First-principles data

amorphous InGaZnO4 (cooled at 3 K/ps), Ga atom (bonded to 4 O; 3.60 Å from the defect) at an O vacancy holding one H (charge +1; as H on metal; the missing O was bonded to 3 In; nearest metals In at 2.1 Å, In at 2.1 Å, In at 2.2 Å, Zn at 2.9 Å and Ga at 3.4 Å)
functional: LAK on r2SCAN geometries
remark: such values missed their lab check; a learned potential made the glass
⁷¹Ga NMR quadrupolar coupling parameter C_Q: 11.7 MHz

amorphous In-Ga-Zn oxide (In:Ga:Zn = 1:3:2), Ga atom (bonded to 5 O; 3.93 Å from the defect) at an O vacancy holding one H (charge +1; as H on metal; the missing O was bonded to 2 In, 1 Ga and 1 Zn; nearest metals Ga at 1.7 Å, In at 2.1 Å, In at 2.6 Å, Zn at 2.6 Å and Ga at 3.7 Å)
functional: LAK on r2SCAN geometries
remark: such values missed their lab check; a learned potential made the glass
⁷¹Ga NMR quadrupolar coupling parameter C_Q: -14.1 MHz

Ga₂O₃ in the amorphous phase, Ga atom (neighbours O at 1.84, 1.90, 1.91 and 2.00 Å; nearest metal Ga at 2.88 Å; 2.26 Å from the defect) at an O vacancy (charge +2; the missing O was bonded to 3 Ga; nearest metals Ga at 2.3 Å, Ga at 2.4 Å, Ga at 2.7 Å, Ga at 3.0 Å and Ga at 3.3 Å)
functional: LAK on r2SCAN geometries
remark: such values missed their lab check; a learned potential made the glass
⁷¹Ga NMR quadrupolar coupling parameter C_Q: 52.0 MHz
η (EFG): 0.38